We ran PBEsol on the (11-20) surface of SrAg2Zn (R3m) (4.5 Å film) and found that its work function is 3.58 eV.

When neutral V_As (site 2 of 2) in La5YAs6 (lanthanum yttrium arsenide) (C2/m) (36 atoms per supercell, pure elements as reference) is calculated with r2SCAN, the defect formation energy is 3.73 eV.